crystal & space group & case & theory & remark & result & measured \\
\hline
fcc Co & - & - & GGA-PBE & - & net magnetic moment 1.64 μB/atom & saturation moment per atom 1.7 μB (fcc, approximate value) \\
monoclinic In3Ga3P2As4 & #3 & Si at the P position, sublattice concentration 1/4 & PBE+D3(BJ) & doubtful: the cell isn't fully relaxed & substitution energy 1.51 eV & - \\
TiHf2Si6 & C222 & neutral Si-on-Ti antisite, 36-atom cell, from the pure elements & GGA-PBEsol & - & formation energy 3.43 eV & - \\
2H-WSSe & - & two-dimensional (2D) nanosheet, thickness of 3 layers & r2SCAN+rVV10 & doubtful & electron affinity 3.40 eV & - \\
orthorhombic NiCuAl & #44 & - & GGA-PBE & - & density of states within about 0.2 eV of the Fermi level 0.479 states/eV per atom; mean Fermi velocity 6.197 10⁵ m/s & - \\
orthorhombic Ga3Sb2P & #44 & (010) slab, film 6.2 angstroms in thickness & GGA-PBEsol & doubtful & work function 4.83 eV & - \\
tetragonal K2CdSiSe4 & #82 & (100) slab, film 11.3 angstroms in thickness & LDA & - & electron affinity 3.79 eV & - \\
In2AlP2Sb & I4mm & (100) surface, 3.7 Å film & SevenNet-0 (machine-learned potential) & - & surface energy 0.27 J/m2 & - \\
orthorhombic WMoS4 & #51 & two-dimensional (2D) nanosheet, 1 layer thick & rev-vdW-DF2 & - & ionization energy 5.86 eV & - \\
rhombohedral HgCdSeTe & #160 & neutral Hg-on-Se antisite, 28-atom supercell, referenced to the pure elements & GGA-PBE & - & formation energy 2.52 eV & - \\
rhombohedral In4Al4P4Sb3As & #160 & - & PET-MAD-S 1.6 (machine-learned potential) & - & elastic constant C44 24.75 GPa; highest zone-centre vibration of the computed cell 414.7 cm⁻¹; energy of mixing from InAlPAs and InAlPSb in the R3m structure 6.420 meV/atom & - \\
trigonal SnGeSi & #156 & Al at the Sn position (next to 4 Ge), sublattice concentration 1/8 & r²SCAN & - & lattice constant a 4.119 Å; lattice constant c 10.28 Å; mean distance from the doped site to its 4 nearest neighbours 2.458 Å; change in volume per atom -1.948 % & - \\